| Formula | System | Functional | Remark | Result |
|---|---|---|---|---|
| gaseous YCl3(NCMe)⁺ | doublet, cation of: (acetonitrile)trichloroyttrium | ωB97X-D3(BJ) | - | highest Hirshfeld spin population on one Cl atom 0.50; Hirshfeld spin population on the acetonitrile ligand 0.00 |
| gaseous RuCl3(OH)⁻ | quartet, anion of: trichloro(hydroxo)ruthenium | ωB97X-D3(BJ) | - | highest Hirshfeld spin population on one Cl atom 0.14; Hirshfeld spin population on the hydroxo ligand 0.20 |
| gaseous NbCl5(CO)⁻ | doublet, anion of: carbonylpentachloroniobium | ωB97X-D3(BJ) | - | highest Hirshfeld spin population on one Cl atom 0.07; Hirshfeld spin population on the carbonyl ligand 0.07 |
| gaseous TiCl3(OSiH3)⁺ | doublet, cation of: trichloro(siloxo)titanium | ωB97X-D3(BJ) | the ion is at best metastable | highest Hirshfeld spin population on one Cl atom 0.50; Hirshfeld spin population on the siloxo ligand 0.00 |
| gaseous WCl5(OH2) | name: aquapentachlorotungsten | ωB97X-D3(BJ) | - | highest Hirshfeld spin population on one Cl atom 0.09; Hirshfeld spin population on the aqua ligand 0.01 |
| gaseous WCl4Br | name: bromotetrachlorotungsten | ωB97X-D3(BJ) | - | highest Hirshfeld spin population on one Cl atom 0.08; Hirshfeld spin population on the Br atom 0.06 |
| gaseous AlCl3(PH3)⁻ | doublet, anion of: trichloro(phosphine)aluminium | ωB97X-D3(BJ) | - | highest Hirshfeld spin population on one Cl atom 0.05; Hirshfeld spin population on the phosphine ligand 0.68 |
| gaseous WCl5(PMe3)⁻ | triplet, anion of: pentachloro(trimethylphosphine)tungsten | ωB97X-D3(BJ) | - | highest Hirshfeld spin population on one Cl atom 0.12; Hirshfeld spin population on the trimethylphosphine ligand 0.09 |
| gaseous HfCl3(OAc)⁺ | doublet, cation of: (acetato)trichlorohafnium | ωB97X-D3(BJ) | - | highest Hirshfeld spin population on one Cl atom 0.50; Hirshfeld spin population on the acetato ligand 0.00 |
| gaseous YCl3(SMe2)⁺ | doublet, cation of: trichloro(dimethyl sulfide)yttrium | ωB97X-D3(BJ) | - | highest Hirshfeld spin population on one Cl atom 0.25; Hirshfeld spin population on the dimethyl sulfide ligand 0.73 |
| gaseous MoCl4(NMe2)⁻ | triplet, anion of: tetrachloro(dimethylamido)molybdenum | ωB97X-D3(BJ) | - | highest Hirshfeld spin population on one Cl atom 0.09; Hirshfeld spin population on the dimethylamido ligand 0.00 |
| gaseous SnCl3(OAc)⁻ | doublet, anion of: (acetato)trichlorotin | ωB97X-D3(BJ) | - | highest Hirshfeld spin population on one Cl atom 0.20; Hirshfeld spin population on the acetato ligand 0.04 |
| gaseous AsCl2(NEtMe)⁻ | doublet, anion of: dichloro(ethylmethylamino)arsine | ωB97X-D3(BJ) | - | highest Hirshfeld spin population on one Cl atom 0.07; Hirshfeld spin population on the ethylmethylamido ligand 0.14 |
| gaseous GaCl2Br⁺ | doublet, cation of: bromodichlorogallium | ωB97X-D3(BJ) | - | highest Hirshfeld spin population on one Cl atom 0.31; Hirshfeld spin population on the Br atom 0.68 |
| gaseous MoCl4(OH)⁻ | triplet, anion of: tetrachloro(hydroxo)molybdenum | ωB97X-D3(BJ) | - | highest Hirshfeld spin population on one Cl atom 0.11; Hirshfeld spin population on the hydroxo ligand 0.04 |
| gaseous SiCl2(NiPr2) | name: dichloro(diisopropylamido)silicon | ωB97X-D3(BJ) | - | highest Hirshfeld spin population on one Cl atom 0.12; Hirshfeld spin population on the diisopropylamido ligand 0.17 |